According to r2SCAN meta-GGA, MgPd<sub>5</sub>Ag<sub>2</sub> (I4/mmm) has a mass per unit volume of 10.27 g cm⁻³, an energy above the convex hull of competing phases of 6 meV atom⁻¹, a cohesive energy (E<sub>coh</sub>) of 3.76 eV per atom and a DOS(E<sub>F</sub>) of 0.72 per eV per atom.

According to r2SCAN0, Sr<sub>3</sub>Sc<sub>4</sub>O<sub>9</sub> (R3) has a calculated bandgap energy of 6.10 eV.

At the HSE06 hybrid DFT level, Ti<sub>3</sub>GeO<sub>8</sub> (Immm) shows a magnetic moment per atom of 0.00 μB/atom.

At the r2SCAN meta-GGA level, Hf<sub>5</sub>O<sub>2</sub>N<sub>5</sub> (C2/m) shows a mass per unit volume of 11.88 g cm⁻³, an energy above the convex hull of competing phases of 57 meV atom⁻¹, a cohesive energy (E<sub>coh</sub>) of 7.49 eV per atom and a DOS(E<sub>F</sub>) of 0.08 per eV per atom.

At the r2SCAN+rVV10 level, the Ag<sub>2</sub>TeSe<sub>3</sub> (001) surface (Cc) shows a surface energy γ of 0.49 J m⁻².

According to r2SCAN meta-GGA, the (001) surface of Mn8Si (Fmm2) has a surface energy γ of 1.67 J m⁻².

At the r2SCAN+rVV10 level, Na<sub>2</sub>Gd<sub>2</sub>Sb<sub>2</sub>Se<sub>9</sub> (C2/m) shows a mean atomic volume of 25.9 Å³ per atom.

At the revTPSS level, Mn3Al4 (Immm) shows a magnetic moment per atom of 0.00 μB/atom.